- tetragonal lithium cobalt arsenide LiCoAs in #129, substitutional Ga on the Li site (GaLi), with 25% gallium: DFT-r2SCAN density of states within about 0.4 eV of the Fermi energy 0.496 states/eV per atom, spin polarisation in the vicinity of the Fermi level 14.59 %, net magnetic moment of the simulation cell (spin only) 2.623 Bohr magnetons, largest local magnetic moment (spin contribution) 0.671 Bohr magnetons
- InGa6As2Sb5 in R3m: BLYP density of states within about 0.4 eV of the Fermi energy 0.046 states/eV per atom
- Ni7Au in Fm-3m, Zn substituting for Au, 1 in 4: DFT-PBEsol density of states within about 0.4 eV of the Fermi energy 1.477 states/eV per atom, largest local magnetic moment (spin contribution) 0.665 Bohr magnetons
- Ta2Si3C5 in P3m1, B substituting for C (site 5 of 5), 20% B: DFT-PBEsol (remark: doubtful) density of states within about 0.4 eV of the Fermi energy 0.297 states/eV per atom
- hexagonal Hg in #191, neutral lattice vacancy (VHg) (11-fold site), 27-atom supercell: DFT-PBEsol density of states within about 0.4 eV of the Fermi energy 0.260 states/eV per atom
- trigonal GeSe2 in #164: DFT (LDA) (remark: doubtful) density of states within about 0.4 eV of the Fermi energy 0.330 states/eV per atom
- SrMn2As2 in P-3m1, neutral As-on-Mn antisite, under -1.6% of biaxial strain in the (0001) plane (on the ordered crystal's own axes), 30-atom cell: DFT (LDA) density of states within about 0.4 eV of the Fermi energy 0.387 states/eV per atom, spin polarisation in the vicinity of the Fermi level -13.36 %, net magnetic moment of the simulation cell (spin only) 3.244 Bohr magnetons, largest local magnetic moment (spin contribution) 3.705 Bohr magnetons
- HfZrC2 in R-3m, F substituting for C, 12.5% F: revPBE density of states within about 0.4 eV of the Fermi energy 0.247 states/eV per atom